1. In2GaPS2 (P3m1): hybrid DFT (HSE06) calculated minimum direct band gap 1.45 eV